Calculated properties

The complex formed by a hafnium-on-indium substitution and the oxygen self-interstitial in bixbyite indium oxide (Ia3̄, no. 206) (charge 0, spin 1/2, on the In site with 6 O at a mean 2.19 Å, about C1 symmetry, nucleus: O with 3 In at 2.11 to 2.23 Å and 1 Hf at 2.16 Å, 2.49 Å from the atom with the most spin) was studied in PBEsol on HSE06 geometries (remark: this charge is never the stable one), where its isotropic ¹⁷O HFCC equals -7.18 MHz, its ¹⁷O anisotropic HFCC A_aniso (A∥ = A_iso + 2A_aniso) equals -5.45 MHz, its nuclear quadrupole coupling constant of ¹⁷O equals -1.00 MHz and its net unpaired spin inside the atomic Voronoi polyhedron equals 0.031 electrons.
An iron-on-yttrium substitution in cubic yttrium oxide (charge -2, spin 3/2, on the Y site with 6 O at a mean 2.28 Å, about C1 symmetry, nucleus: O with 4 Y at 2.23 to 2.30 Å, 3.77 Å from the atom with the most spin) was studied in PBEsol on HSE06 geometries, where its isotropic ¹⁷O HFCC equals 1.46 MHz, its ¹⁷O anisotropic HFCC A_aniso (A∥ = A_iso + 2A_aniso) equals 0.14 MHz, its nuclear quadrupole coupling constant of ¹⁷O equals -0.59 MHz and its net unpaired spin inside the atomic Voronoi polyhedron equals -0.017 electrons.
Within PBEsol on HSE06 geometries, the complex formed by an iron-on-gallium substitution and an indium-on-gallium substitution in monoclinic gallium oxide (charge +1, spin 2, on the Ga site with 6 O at a mean 2.00 Å and the Ga site with 6 O at a mean 2.00 Å, about C1 symmetry, nucleus: O with 2 Ga at 1.84 Å and 1 Fe at 1.97 Å, 1.97 Å from the atom with the most spin) (remark: the ground state is unsure) is found to have an isotropic ¹⁷O HFCC of -25.1 MHz, a ¹⁷O anisotropic HFCC A_aniso (A∥ = A_iso + 2A_aniso) of -2.11 MHz, a nuclear quadrupole coupling constant of ¹⁷O of 5.36 MHz and a net unpaired spin inside the atomic Voronoi polyhedron of 0.179 electrons.
Within HSE06 hybrid DFT, an aluminum-on-silicon substitution in zircon-type ZrSiO₄ (charge +1, spin 1, about C2 symmetry, nucleus: O with 1 Si at 1.63 Å and 2 Zr at 2.13 to 2.32 Å, 2.79 Å from the atom with the most spin, mean of 2 alike) (remark: a lower, rearranged state exists) is found to have an isotropic ¹⁷O HFCC of -2.94 MHz, a ¹⁷O anisotropic HFCC A_aniso (A∥ = A_iso + 2A_aniso) of -3.33 MHz, a nuclear quadrupole coupling constant of ¹⁷O of 3.02 MHz, a nuclear quadrupole coupling asymmetry η of 0.77, a net unpaired spin inside the atomic Voronoi polyhedron of 0.036 electrons and a s-orbital spin population in the atom's PAW sphere of 0.001 electrons.
The complex formed by a sulfur-on-carbon substitution and the oxygen interstitial in 4H-silicon carbide (4H polytype, charge +1, spin 1/2, on the quasi-cubic site of C, about C1 symmetry, nucleus: O with 3 Si at 1.67 to 1.78 Å, part of the defect, 2.1 Å from the atom with the most spin) was studied in DD-PBE0 on HSE06 geometries (remark: this charge is never the stable one), where its isotropic ¹⁷O HFCC equals -83.6 MHz, its ¹⁷O anisotropic HFCC A_aniso (A∥ = A_iso + 2A_aniso) equals -20.0 MHz, its nuclear quadrupole coupling constant of ¹⁷O equals 4.66 MHz and its net unpaired spin inside the atomic Voronoi polyhedron equals 0.118 electrons.
Within PBEsol on HSE06 geometries, a tungsten-on-zirconium substitution in monoclinic zirconia (P2₁/c, no. 14) (charge +1, spin 1/2, about C1 symmetry, nucleus: O with 1 W at 1.91 Å and 2 Zr at 2.18 to 2.21 Å, 1.91 Å from the atom with the most spin) is found to have an isotropic ¹⁷O HFCC of 3.31 MHz, a ¹⁷O anisotropic HFCC A_aniso (A∥ = A_iso + 2A_aniso) of -5.80 MHz, a nuclear quadrupole coupling constant of ¹⁷O of 2.54 MHz and a net unpaired spin inside the atomic Voronoi polyhedron of 0.037 electrons.
Cu on Zn's site next to Sn on Zn's site in wurtzite ZnO (P63mc) (charge +2, spin 1/2, about C1 symmetry, nucleus: O with 1 Cu at 1.90 Å and 3 Zn at 1.97 to 2.00 Å, 1.9 Å from the atom with the most spin) was studied in r2SCAN on HSE06 geometries (remark: in a test radical the isotropic part was over 25% off the all-electron value), where its isotropic ¹⁷O HFCC equals -15.0 MHz and its ¹⁷O anisotropic HFCC A_aniso (A∥ = A_iso + 2A_aniso) equals -13.1 MHz.
Within r2SCAN on HSE06 geometries, a zinc-on-lanthanum substitution in hexagonal lanthanum oxide (charge 0, spin 1/2, about Cs symmetry, nucleus: O with 5 La at 2.70 to 2.80 Å and 3 O at 2.97 to 3.11 Å, with the most spin) (remark: a lower, rearranged state exists; in a test radical the isotropic part was over 25% off the all-electron value) is found to have an isotropic ¹⁷O HFCC of -86.0 MHz and a ¹⁷O anisotropic HFCC A_aniso (A∥ = A_iso + 2A_aniso) of -114 MHz.
The complex formed by an oxygen-on-phosphorus substitution and a silicon-on-gallium substitution in GaP (gallium phosphide) (charge +1, spin 1/2, about Cs symmetry, nucleus: O with 1 Si at 1.64 Å and 1 Ga at 2.00 Å, part of the defect, 2.96 Å from the atom with the most spin) was studied in HSE06 hybrid DFT (remark: this charge is never the stable one), where its isotropic ¹⁷O HFCC equals -149 MHz, its ¹⁷O anisotropic HFCC A_aniso (A∥ = A_iso + 2A_aniso) equals -4.84 MHz, its nuclear quadrupole coupling constant of ¹⁷O equals -5.43 MHz, its nuclear quadrupole coupling asymmetry η equals 0.33, its net unpaired spin inside the atomic Voronoi polyhedron equals 0.088 electrons and its s-orbital spin population in the atom's PAW sphere equals 0.016 electrons.
The complex formed by a fluorine-on-oxygen substitution and the hydrogen interstitial in zircon-type hafnium silicate (charge -1, spin 1/2, about C1 symmetry, nucleus: O with 1 Si at 1.61 Å and 2 Hf at 2.20 Å, 2.2 Å from the atom with the most spin) was studied in PBEsol on HSE06 geometries (remark: this charge is never the stable one), where its isotropic ¹⁷O HFCC equals 1.49 MHz, its ¹⁷O anisotropic HFCC A_aniso (A∥ = A_iso + 2A_aniso) equals -1.16 MHz and its net unpaired spin inside the atomic Voronoi polyhedron equals 0.032 electrons.
Within r2SCAN on HSE06 geometries, the complex formed by a calcium-on-aluminum substitution and a hafnium-on-aluminum substitution in corundum (alumina) (charge +1, spin 1/2, about C1 symmetry, nucleus: O with 3 Al at 1.86 to 1.94 Å, 1 O at 2.12 Å and 1 Ca at 2.13 Å, 2.12 Å from the atom with the most spin) (remark: in a test radical the isotropic part was over 25% off the all-electron value) is found to have an isotropic ¹⁷O HFCC of -86.1 MHz and a ¹⁷O anisotropic HFCC A_aniso (A∥ = A_iso + 2A_aniso) of -68.8 MHz.
The complex formed by a sulfur-on-oxygen substitution and the sodium interstitial in alpha-quartz silica (charge 0, spin 1/2, about C1 symmetry, nucleus: O with 2 Si at 1.59 to 1.70 Å and 1 Na at 2.17 Å, 1.7 Å from the atom with the most spin) was studied in r2SCAN on HSE06 geometries (remark: in a test radical the isotropic part was over 25% off the all-electron value), where its isotropic ¹⁷O HFCC equals -30.8 MHz and its ¹⁷O anisotropic HFCC A_aniso (A∥ = A_iso + 2A_aniso) equals -2.21 MHz.